Calculated properties

The band of the antisymmetric Si-O stretch of OH bonded to Si (one mode per cell) at the reacting site before the step (O)2Hf(NEtMe)2* + H2O → (O)2Hf(NEtMe)(OH)* + HNEtMe (earlier: Hf(NEtMe)4 binds at O-H and loses NEtMe as HNEtMe, then the grafted group loses NEtMe as HNEtMe to another O-H) on amorphous SiO2 with 4.1 OH/nm² (1.5 nm² cell) was studied in rev-vdW-DF2 (remark: not checked against measurements; one small patch, and a learned potential made the glass), where its IIR per cell (E ⊥ surface) equals 5.2 km/mol.

Within r2SCAN+rVV10, the reaction H2O(g) + Cl* → OH* + HCl(g) (exchange with a surface group; the molecule's H atom bonds to the surface group's Cl atom, and the rest of the molecule stays on the surface) at a surface Al atom on otherwise unpassivated AlN(10-10) surface (a neighbouring N bears H, 1.23 nm² cell) (remark: not checked against measurements) is found to have an adsorption energy before reaction (negative if bound) of -0.02 eV, an energy change on going from the separated reactants to the separated products of 0.66 eV, an energy of reaction from isolated reactants to adsorbed products, before any product desorbs of -0.15 eV and a desorption energy of the gas-phase product of 0.81 eV.

An O atom (bonded to 4 In; 2.99 Å from the defect) at an O vacancy (charge +2; the missing O was bonded to 4 In; nearest metals In at 2.1 Å, In at 2.3 Å, In at 2.6 Å, In at 2.7 Å and In at 3.3 Å) in non-crystalline In2O3 was studied in HSE06 on r2SCAN geometries (remark: such values missed their lab check; a learned potential made the glass), where its oxygen-17 quadrupolar coupling C_Q equals -2.73 MHz.

A gain peak (mostly the antisymmetric stretch of H bonded to two B) in the infrared difference spectrum (after less before, reacting groups only, field normal to the surface, 20 cm-1 line width) of the step Si-H* + B2H6 → Si-B2H5* + H2 on Si(100)-(2×1), with one H on each dimer atom (1.2 nm² cell) was studied in r2SCAN+rVV10 (remark: not checked against measurements; the product may have lower forms), where its IR intensity increase ΔI per cell, as one line of the same peak height equals 43 km/mol.

hexagonal cobalt metal(30-34) surface in P63/mmc (unreconstructed, terrace ending in a close pair of planes, vicinal to (10-11), lowest-energy edge termination in PBEsol, whose least coordinated atom is Co with 7 neighbours) was studied in DFT (PBEsol) (remark: not checked against measurements), where its electron work function equals 4.82 eV. In experiments on Co (hcp, P63/mmc), the work function is 5 eV.

Within DFT (r2SCAN), Hf(Zr)-Sc(Zr) in monoclinic zirconium oxide in P21/c (charge -1) is found to have an average partial charge from Bader analysis of 2 oxygen atoms 3.6 Å away from the defect center of -1.30 e, a Bader charge on a single Zr atom at 3.9 Å from the defect centre of 2.65 e, a Bader charge on a single Zr atom at 4.0 Å from the defect centre of 2.65 e and a Bader charge on a single Zr atom at 5.1 Å from the defect centre of 2.65 e.

Within r2SCAN+rVV10, lithium-doped HfO2 in the polar Pca2_1 phase, Li on 6.25% of cation sites with compensating V_O on 4.69% of O sites (stress-free, one quasi-random Hf30Li2O61 cell) is found to have a ⟨Z*⟩ of Li of 1.16 e, a ⟨Z*⟩ of Hf of 5.12 e and a ⟨Z*⟩ of O of -2.55 e.

Interstitial H in zinc-blende ZnSe in F-43m (charge -1, atom: Zn with 1 H at 1.75 Å, 4 Se at 2.46 to 2.90 Å and 1 Zn at 2.95 Å, 1.8 Å from the defect) was studied in PBEsol ΔSCF on r2SCAN geometries (remark: such values missed their lab check, which had only other elements), where its Zn 2p core-level shift relative to the perfect crystal equals -0.71 eV.

Ca on Ga's site in Ga3AlP4 in P-43m (an ordered alloy, with the pure elements as reservoirs) was studied in hybrid DFT (HSE06) (remark: not checked against measurements), where its ΔHf (EF = E_VBM + Eg/2) equals 0.79 eV, its ground-state defect charge for EF − EV = Eg/2 equals -1 e, its formation energy (charge 0, Fermi level at VBM) equals 1.67 eV and its formation energy (charge -1, Fermi level at VBM) equals 1.94 eV.

the gas-phase dissociative ionization e⁻ + Mg(EtCp)F → MgF + EtCp⁺ + 2 e⁻ was studied in r2SCAN-D4//ωB97X-D3(BJ) (remark: not checked against measurements; a ground state's spin is unsure), where its 0 K thermochemical threshold energy equals 11.04 eV.

O grain boundary diffusion along the Σ9 (114)[1-10] symmetric tilt boundary in fcc Au was studied in RPBE (remark: the same calculation in r2SCAN missed its lab check), where its energy of substitutional O relative to the lowest-energy O configuration there equals 0.14 eV and its energy of interstitial O above the most favourable O configuration there equals 0.00 eV.

Within harmonic transition-state theory on optB88-vdW//rev-vdW-DF2, Mo(NH)(PF3)_ads → Mo(PF3)_ads + NH_ads on Mo2N(001) (β phase, Mo/N surface termination) (remark: the same calculation in rev-vdW-DF2 missed its lab check on barriers; close to its periodic image, so may depend on the cell's size; only an estimate, as no saddle converged) is found to have a log10 of the rate constant of the forward reaction in s⁻¹ at 200 °C of 10.6, a log10 of the rate constant of the forward reaction in s⁻¹ at 300 °C of 11.3, a log10 of the rate constant of the forward reaction in s⁻¹ at 400 °C of 11.7 and a log10 of the reverse rate constant in s⁻¹ at 300 °C, per site at unit coverages of 13.1.

Within DFT (r2SCAN), a Zn atom (bonded to 4 O; 3.34 Å from the defect) at an O vacancy holding one H (charge +1; as H on metal; the missing O was bonded to 1 Ga and 3 Zn; nearest metals Zn at 1.7 Å, Zn at 2.1 Å, Zn at 2.2 Å, Ga at 3.0 Å and Zn at 3.4 Å) in amorphous oxide of Ga and Zn in the atomic ratio 1:5 (remark: such values missed their lab check; a learned potential made the glass; the sign means little, as η is near 1) is found to have a ⁶⁷Zn quadrupole coupling constant (C_Q) of 20.8 MHz and an EFG asymmetry parameter η of 0.92.

Within DFT (r2SCAN), a Zn atom (bonded to 4 O; 3.92 Å from the defect) at interstitial H (charge -1; as a hydroxyl; nearest metals Ga at 2.5 Å, In at 2.6 Å, Zn at 2.6 Å, Zn at 3.0 Å and In at 3.1 Å) in a-In–Ga–Zn–O with cation ratio In:Ga:Zn = 3:2:1 (remark: such values missed their lab check; a learned potential made the glass; it may ionize in a larger cell; metals trap two of the electrons, and in HSE06 such forms are almost never as stable as charge +1; includes a lasting rearrangement of the glass) is found to have a ⁶⁷Zn quadrupole coupling constant (C_Q) of -21.7 MHz and an EFG asymmetry parameter η of 0.37.

Within DFT-LDA, monoclinic Hf0.5Zr0.5O2, space group P21/c, doped with magnesium (6.25% of cation sites) and containing 3.12% compensating oxygen vacancies (clamped to the polar phase's (001) plane at 0% biaxial strain, in its own lowest orientation, one quasi-random Hf15Zr15Mg2O62 cell) (remark: not checked against measurements) is found to have a ΔE relative to the polar Pca2_1 film of -36.7 meV per formula unit.

adsorbed cyclo[CH(SiH3)CHCHCHCH] on the Si-terminated Mo5Si3(110) surface was studied in RPBE//rev-vdW-DF2 (remark: the same calculation in rev-vdW-DF2 missed its lab check; some starts fell apart, so it may be short-lived), where its adsorption energy, with more negative values meaning stronger binding equals -0.39 eV and its E_f [SiH4(g)/CH4(g)/H2(g) reference] equals 6.28 eV.